Calculated properties

TaMoFe4 [P-3m1, No. 164] by r²SCAN → formation energy 0.03 eV/atom
Ba6Au3Sb2As [C2/c] by HSE → formation energy -1.04 eV/atom
Pd7Ge2Si2 [P3m1] by GGA-PBEsol → formation energy -0.46 eV/atom
La4Zn3 [R-3] by SCAN+rVV10 (remark: doubtful: it includes the strain energy of another functional's geometry) → formation energy -0.26 eV/atom
Ti2VMoC4 [C2/m, No. 12] by optB88-vdW (remark: doubtful: it includes the strain energy of another functional's geometry) → formation energy -0.66 eV/atom
BaScIn2O6 [R-3, No. 148] by GGA-PBEsol → formation energy -2.11 eV/atom
RhPtCuAl6 [P4mm, No. 99] by BLYP (remark: doubtful: it includes the strain energy of another functional's geometry) → formation energy -0.55 eV/atom
Ba3Pb2Nb4O15 [P3m1, No. 156] by r²SCAN → formation energy -2.88 eV/atom
Mg2ScPd9 [R-3m, No. 166] by r²SCAN (remark: doubtful: it includes the strain energy of another functional's geometry) → formation energy -0.39 eV/atom
Y2CoNi4Sn3 [P-4m2, No. 115] by r²SCAN → formation energy -0.42 eV/atom
Pt2NiCuAl6 [Amm2, No. 38] by HSE (remark: doubtful: it includes the strain energy of another functional's geometry) → formation energy -0.68 eV/atom
ScIrCoB2 [I-4m2, No. 119] by GGA-PBEsol → formation energy -0.70 eV/atom
KBi2NbO6 [C2/m, No. 12] by r²SCAN → formation energy -2.02 eV/atom
Ti3IrPdIn3 [P-6, No. 174] by r²SCAN → formation energy -0.54 eV/atom
Co2InAg3Au4 [Amm2, No. 38] by GGA-PBEsol (remark: not the ground state) → formation energy 0.07 eV/atom
PtIrNi [P3m1] by HSE (remark: doubtful) → formation energy -0.06 eV/atom
YLuSn [P4/nmm, No. 129] by PET-OMAD-S (machine-learned potential) → formation energy -0.63 eV/atom
Hg3SnSe2Te2 [P4/mmm, No. 123] by LAK (remark: doubtful: it includes the strain energy of another functional's geometry) → formation energy 0.10 eV/atom
Zr4TaC4 [I4/m] by RPA@r2SCAN → formation energy -0.86 eV/atom
Au4In3Sn3Sb2 [R3m, No. 160] by MACE-MPA-0 (machine-learned potential) → formation energy -0.14 eV/atom
Ba4PBiSe [I4mm, No. 107] by GGA-PBEsol → formation energy -1.02 eV/atom
Hf2WSi3C6 [P3m1] by GGA-PBEsol → formation energy 0.05 eV/atom
TiPtS2Se2 [P-3m1, No. 164] by rev-vdW-DF2 → formation energy -0.85 eV/atom
KScSSe [R3m] by WC (remark: doubtful: it includes the strain energy of another functional's geometry) → formation energy -1.74 eV/atom